{"compound": "p(2×2) asymmetric-dimer reconstruction of clean Ge(100)", "system": "N atom (in H3N2; bonded to 2 H and N, and to Ge of the surface) of the adsorbed product of the step N2H4 → NHNH2* + H* (N2H4 dissociates at a bond to H), adsorbed at an areal density of 0.78/nm²", "method": "r2SCAN+rVV10", "remark": "the product may have lower forms", "d(N–H) [angstrom]": 1.02, "bond length d(N-N) [angstrom]": 1.45, "N(adsorbate)-Ge(surface) bond distance [angstrom]": 2.16, "height above the topmost non-hydrogen atom of the adsorbate-free surface [angstrom]": 1.3}
{"compound": "clean AlN(10-10) slab", "system": "surface N atom (bonded to H and 3 Al; level with the adsorbate-free surface's top heavy atom) beside the adsorbed product of the step N2H4 → NHNH2* + H* (N2H4 dissociates at a bond to H), adsorbed at an areal density of 1.08/nm²", "method": "r2SCAN+rVV10", "remark": "the product may have lower forms", "d(N–H) [angstrom]": 1.02, "shortest N-Al bond distance [angstrom]": 1.88, "longest N–Al bond length [angstrom]": 1.92}
{"compound": "aminated monoclinic HfO2(001) (bridging NH2: 3.8 nm⁻², bridging OH: 3.8 nm⁻²)", "system": "surface N atom (bonded to 2 H and Hf, and to Hf of the adsorbate; donating an H bond to O; 0.6 Å above the adsorbate-free surface's top heavy atom) beside reacted Hf(NMe2)4 (turned into C8H25HfN4 (with H from the slab, on N and O)), adsorbed at an areal density of 0.95/nm²", "method": "r2SCAN+rVV10", "remark": "the surface is metastable, as it has a lower form; other products may be lower", "d(N–H) [angstrom]": 1.02, "d(N–Hf) [angstrom]": 2.24, "r(N_surf–Hf_ads) [angstrom]": 2.29, "hydrogen-bond distance from the donated H to the O acceptor [angstrom]": 2.13}